We ran r2SCAN+rVV10 on In3GaGeTe4 [Pa-3, #205] and found that its magnetic moment is 0.00 μB per atom.
We ran r2SCAN+rVV10 on half-Heusler hafnium nickel tin [F-43m, #216] and found that its magnetic moment is 0.00 μB per atom.
We ran DFT (r2SCAN) on Ca2MnVO6 [P2_1/c, #14] and found that its magnetic moment is 0.20 μB per atom.
We ran DFT (r2SCAN) on CsRbLa2Th2Ti2O12 [P1, #1] and found that its magnetic moment is 0.00 μB per atom.